Simulation summary

RuZrHf (I4mm, No. 107); r2SCAN; lightness in the CIE L*a*b* color space: 78; a*: -1; b* value: -3; colour coordinate C* (CIELAB): 3
ordered Hf0.5Ti0.5As (P-6m2, No. 187); r2SCAN; elastic shear modulus: 76.2 GPa; Young's modulus E: 191 GPa; Poisson's ratio: 0.25; crystallographic density D_x: 8.43 g/cm^3; bulk modulus −V(∂P/∂V): 129 GPa; elastic anisotropy (universal index): 0.77